formula & space group & system & method & remark & result \\
\hline
methylated amorphous SiO2 (a model of SiOCH), with 2.8 Si-CH3 and 1.4 OH per nm² & - & tetrakis(dimethylamido)hafnium adsorbed, 1.45 nm² cell & r2SCAN+rVV10 & not checked against measurements; one patch of a glass that a learned potential made; the slab may have a lower form & molecular E$_{ads}$, negative for exothermic adsorption -1.24 eV \\
columbium & No. 229 & diffusion of Nb-site Pt via Nb vacancies, path: the lowest for long-range travel & RPBE & an unconfirmed saddle; the same calculation in PBEsol missed its lab check & lowest eigenvalue of the saddle-point elastic dipole tensor relative to the orientation-averaged ground state (positive for lattice expansion) -2.2 eV; ΔP$_2$ (ΔP$_1$ ≤ ΔP$_2$ ≤ ΔP$_3$), principal values of the saddle-point elastic dipole minus the orientation-averaged ground-state dipole, positive = expansive 3.2 eV; largest principal value of the saddle-point elastic dipole tensor relative to the orientationally averaged ground-state dipole tensor (positive for lattice expansion) 3.2 eV \\
hydroxylated monoclinic HfO2(-111), with 2.3 terminal OH and 2.3 bridging OH per nm² & - & surface O atom (bonded to H and 2 Hf; donating an H bond to O; 0.6 Å below the surface's top heavy atom; one of 3 alike) & HSE06 ΔSCF on r2SCAN+rVV10 geometries & its lab check passed, but had no case like this & binding energy E$_b$ of the oxygen 1s level with respect to the vacuum level on a scale anchored to one measured peak 536.22 eV; O 1s CLS relative to the substrate component 1.02 eV \\
splitting of the Zr–N bond of Zr(OH)$_3$-NHZr(OH)$_3$ (a molecular model of the oxidised surface of zirconium nitride) on reaction with H$_3$PO$_4$ in water & - & 3 further explicit waters, etchant at 1 mol/L, a path on which the metal first binds the new group & LC-ωPBE-D3(BJ)/SMD//B3LYP-D4 & this method missed its lab check; no saddle was found, so a constrained structure stands in for it; includes the metal's uptake of water; the metal may hold too few waters; forms with a further bridge, which can be much lower, were left out & G(TS2) − G(separated reactants) for the Zr–N bond-breaking step at 25 °C -133.3 kJ mol⁻¹ \\
gas-phase reaction ZrCp(NMe2)3 → ZrCp(NMe2)2 + NMe2 & - & - & a collision-limit estimate on ωB97M-V//PBE0-D3(BJ) & not checked against measurements & log10(k∞,max/s⁻¹) at 200 °C -18.0; log10(k∞,max/s⁻¹) at 300 °C -11.4; log10(k∞,max/s⁻¹) at 400 °C -6.8 \\
low-density a-InGaZnO$_4$ (5.53 g/cm³) with interstitial H & - & 168-atom sample no. 3 & HSE06 hybrid DFT & a learned potential made the glass; the activation energy is too high, to judge by measurements; the highest saddle's energy is only estimated & macroscopic migration barrier, highest saddle on the easiest long-range path minus deepest-site energy, q = +1 1.43 eV \\
amorphous indium zinc oxide with an atomic In:Zn ratio of 1:2 & - & Zn atom (bonded to 4 O; 2.65 Å from the defect) at interstitial H (charge +1; as a hydroxyl; nearest metals Zn at 2.4 Å, Zn at 2.6 Å, Zn at 2.6 Å, Zn at 2.6 Å and Zn at 2.7 Å) & LAK on r2SCAN geometries & such values missed their lab check; a learned potential made the glass; the structure isn't a minimum in HSE06 & ⁶⁷Zn quadrupolar coupling constant C_Q -10.1 MHz \\
Si(100)-(2×1):F with one F on each dimer atom & - & etch step (*Ge)SiF3 + HF(g) → *GeH + SiF4(g) (HF breaking the last Si-Ge back bond; once the site has reacted with 2 F2; Ge in place of three of the site's Si neighbours), 1.18 nm² cell & rev-vdW-DF2//r2SCAN+rVV10 & not checked against measurements & energy of adsorption before the reaction step (negative if bound) -0.37 eV; energy of reaction between the separated reactants and the separated products -1.16 eV \\